Simulation summary

Mo(CO)6 adsorbed on bare CoSi2(111), ending in a Si-Co-Si trilayer, coverage 0.91 per nm², intact; vdW-DF2 (remark: at best metastable, as a reacted form is lower in r2SCAN+rVV10); shortest bond from adsorbate C to surface Co 1.89 Å